First-principles data

hydroxylated α-cristobalite SiO2(101) (single silanols, 4.9 OH/nm²), surface O atom (bonded to Si, and to Si of the adsorbate; 0.1 Å above the adsorbate-free surface's top heavy atom) beside the adsorbed product of the step O-SiH(NMe2)2* → O-SiH2(NMe2)* + MeN=CH2 (earlier: SiH(NMe2)3 binds at O-H and loses NMe2 as HNMe2), coverage 0.61 × 10¹⁴ cm⁻² by r²SCAN+rVV10 (remark: the product may have lower forms) => bonded O–Si distance 1.61 Å, r(O_surf–Si_ads) 1.63 Å
interstitial O2 molecule in amorphous In-Ga-Zn oxide (In:Ga:Zn = 1:4:1), at a site beside a void where it rests at charge 0 as a triplet O2 molecule, with O bonded to Zn at 2.37 Å, and O bonded to Zn at 2.50 Å, Fermi level at the conduction band minimum, against O2 gas by HISS (remark: a learned potential made the glass; not checked against measurements, and a related check on crystals missed; without dispersion; one site in one model) => ΔE_f (charge 0) 0.82 eV, ΔE_f (charge -1) -0.60 eV, ΔE_f (charge -2) -1.27 eV
CuAl2 (space group #140), off-center B_Al by LAK + defect scattering theory (remark: not checked against measurements) => orientationally averaged specific residual resistivity (dilute limit) 7.28 μΩ cm per at.%
bare Si(100) slab with p(2×2) dimer buckling, B atom (in BCl2; bonded to 2 Cl, and to Si of the surface) of reacted BCl3 (split into BCl2 (on Si) and Cl (on Si)), coverage 0.85 × 10¹⁴ cm⁻² by r²SCAN on r²SCAN+rVV10 geometries (remark: other products may be lower; less sure, as electrons probably drifted into a level that the hole pulls down) => q_Bader(B) with the core hole (hole charge included) -0.19 e, number of electrons gained by the adsorbate on core-hole formation from Bader analysis, which overestimates the charge transfer 0.78